Calculated properties

| Compound | Space group | System | Method | Computed band gap [eV] | measured |
|---|---|---|---|---|---|
| chalcopyrite ZnSnP2 | - | (001) biaxial strain, ε = +2% | DFT-HSE06 | 1.50 | unstrained ZnSnP2 (chalcopyrite, I-42d): band gap 1.66 eV (at Γ) |
| C2 Ga1 W3 | #194 | pressurized to 8 GPa | DFT-PBEsol | 0.00 | - |